First-principles data

Crystal; Space group; Functional; Remark; E_mix (ref. Ag2SnSe2Te and Ag2SnS2Te, both Cmc21) [meV/atom]
Ag2SSeSnTe; Cc; optB88-vdW; doubtful: it includes the strain energy of another functional's geometry; -0.922